DFT results

According to DFT-PBEsol, MgHfRuPt (space group F-43m, no. 216) has a lowest optical phonon frequency at Γ (imaginary shown as negative) of 150.8 cm-1, a dimensionless electron–phonon coupling λ<sub>el</sub>-ph of 0.055 and a mean free path of electrons at 300 K of 46.58 nm.

At the DFT-PBEsol level, CuAuCdSnTe<sub>4</sub> (space group I-4, no. 82) shows a lowest optical phonon frequency at Γ (imaginary shown as negative) of 28.48 cm-1.